DFT results

CaNiZnSi2 (space group I-4m2)
functional: hybrid DFT (HSE06)
remark: without LO-TO splitting
highest Γ-point phonon frequency: 414 cm^-1

MoTaV2Ge2 (space group P4mm)
functional: PET-OMAD-S (machine-learned potential)
remark: without LO-TO splitting
highest Γ-point phonon frequency: 323 cm^-1